Computed values

tetragonal copper silicide (Cu$_{3}$Si) (P4/mmm) | GGA-PBEsol | density of states within about 0.2 eV of the Fermi energy 0.258 states/eV per atom | ⟨v$_{F}$⟩ 8.598 10⁵ m/s | direction-averaged Drude plasma frequency 7.521 eV | in-plane Drude plasma frequency 7.824 eV | unscreened plasma frequency along c 6.876 eV | ρ$_{0λ}$ averaged over transport directions 8.836 10⁻¹⁶ Ω m²